Crystal	Symmetry	System	Method	Result
LaOsGe3	I4mm, #107	-	rMS-RPBEl	density of states N(E) averaged over approximately EF ± 0.2 eV 0.373 states/eV per atom
RhCoZnAl	F-43m	(110) surface, 8.2 Å film	DFT-PBEsol	density of states N(E) averaged over approximately EF ± 0.2 eV 0.905 states/eV per atom; maximum site-projected spin moment 0.925 μB
VCo3Ga2	P4/mmm	-	rev-vdW-DF2	density of states N(E) averaged over approximately EF ± 0.2 eV 0.728 states/eV per atom
CuO2 (copper peroxide)	R-3m, #166	2D form, 4L	r2SCAN+D4	density of states N(E) averaged over approximately EF ± 0.2 eV 1.047 states/eV per atom